Simulation summary

inward migration of P at the Si-terminated t-MoSi2(112) surface, 1.2 P atoms/nm², from its most stable site up to 2.15 Å deep to that 2.15 to 4.3 Å deep by RPBE on rescaled rev-vdW-DF2 geometries (remark: not checked against measurements; a host atom moved far off its site; metastable, as a structure with a displaced host atom lies over 1 eV lower; the saddle leads to a state with a displaced host atom; not the effective barrier, as the route passes a lower minimum that would trap the atom) => saddle-point energy relative to the initial site, ZPE not included 1.58 eV
O diffusion into the Si-terminated ZrSi2(021) surface, axes c < a < b, 1.6 O atoms/nm², from its most stable site up to 2.58 Å deep to that 2.58 to 5.16 Å deep by BEEF-vdW on rescaled rev-vdW-DF2 geometries (remark: not checked against measurements; not the effective barrier, as the route passes a lower minimum that would trap the atom) => saddle-point energy relative to the initial site, ZPE not included 1.09 eV